Simulation summary

crystal & system & theory & remark & result \\
\hline
hydroxylated monoclinic HfO2(001), with 7.6 bridging OH per nm² & Hf atom (in C6H17HfN2O; bonded to 2 N and O, and to 3 O of the surface) of the adsorbed product of the step O-Hf(NEtMe)3* + H2O → O-Hf(NEtMe)2(OH)* + HNEtMe (earlier: Hf(NEtMe)4 binds at O-H and loses NEtMe as HNEtMe), coverage 0.95 per nm² & r2SCAN ΔSCF on r2SCAN+rVV10 geometries & not checked against measurements; the product may have lower forms; less sure for a transition metal in a compound & Hf 4f7/2 core-level shift with respect to Hf bound to 4 N in gas-phase TEMAH 0.69 eV; initial-state part of the Hf 4f7/2 shift (relative to Hf bonded to 4 N in gaseous Hf(NEtMe)4) 1.41 eV; final-state (screening) part of the Hf 4f7/2 shift (relative to Hf bonded to 4 N in gaseous Hf(NEtMe)4) -0.72 eV \\
hydroxylated α-cristobalite SiO$_{2}$(101) (single silanols, 4.9 OH/nm²) & Hf atom (in C7H12HfNS; bonded to N, 5 C and S, and to O of the surface) of the adsorbed product of the step O-Hf(C5H5)(NMe2)2* + H2S → O-Hf(C5H5)(NMe2)(SH)* + HNMe2 (earlier: HfCp(NMe2)3 binds at O-H and loses NMe2 as HNMe2), 0.61 nm⁻² coverage & HSE06 ΔSCF on r2SCAN+rVV10 geometries & not checked against measurements; the product may have lower forms; less sure for a transition metal in a compound & ΔE$_{B}$(Hf 4f7/2) vs. gas-phase CpHf[N(CH3)2]3 (Hf bonded to 3 N and 5 C) 1.23 eV \\
β-Si$_{3}$N$_{4}$(0001) surface with 6.0 NH$_{2}$ and 6.0 NH groups per nm² & Hf atom (in ClH7HfN3Si; bonded to 3 N, and to 4 N of the surface) of the adsorbed product of the step Hf-N-H* + SiH2Cl2 → Hf-N-SiH2Cl* + HCl (earlier: HfCl4 binds at N-H and loses Cl as HCl, then NH3 replaces the grafted group's Cl with NH2, releasing HCl (three times)), 0.67 nm⁻² coverage & PBEsol ΔSCF on r2SCAN+rVV10 geometries & not checked against measurements; the product may have lower forms; less sure for a transition metal in a compound & Hf 4f7/2 binding energy shift relative to Hf bonded to 4 Cl in gas-phase HfCl$_{4}$ -4.89 eV \\